First-principles data

Task: estimate the DFT (LDA) result for a sheet of PbAt2 (two layers, parallel, At over Pb).
Answer: calculated minimum direct band gap 1.856 eV

Task: estimate the DFT (LDA) result for VZnCd2 in P4/mmm (remark: doubtful: it includes the strain energy of another functional's geometry).
Answer: formation energy from the elements 0.19 eV atom⁻¹